Compound; Method; Nearest-neighbour distance from adsorbate Ir to surface Ir [Å]; Shortest interfacial C–Ir bond, adsorbate C to surface Ir [Å]; d_max(C-C) within the adsorbate [Å]; Adsorbate Ir–C bond length [Å]; Adsorbate Ir–O bond length [Å]
IrO(CH2CHCH2) adsorbed on Ir(111); rev-vdW-DF2; 2.46; 2.13; 1.50; 2.08; 1.73